According to LDA, Sb in Si(001) at +1% strain under H at Δμ = −0.4 eV has a surface free energy γ_s of 0.709 J/m2, a potential at the clearing threshold of -1.06 eV, a mean surface stress τ of 0.514 N/m, a phase-boundary distance of 0.19 eV and an energy change upon segregation ΔE_seg of -1.07 eV.